Simulation summary

According to DFT (r2SCAN), C on O's site with added H near the interface of amorphous SiO2 on amorphous InGaZnO4 (model 2) (1.7 Å into the amorphous SiO2 from interface 1) (remark: one site in one model; one charge is only metastable; a lower electronic state wasn't relaxed; the same calculation in HSE06 missed its lab check) has a transition level above valence band of amorphous InGaZnO4 (0/-1) of 2.66 eV.
According to TASK, V_Ga near the a-Al2O3/a-InGaZnO4 interface (0.4 Å into the amorphous InGaZnO4 from interface 1) (remark: one site in one model; includes a wider rearrangement of the stack; the same calculation in HSE06 missed its lab check) has a transition level above valence band of amorphous InGaZnO4 (+1/-1) of 1.37 eV and a transition level above valence band of amorphous InGaZnO4 (+1/-3) of 1.01 eV.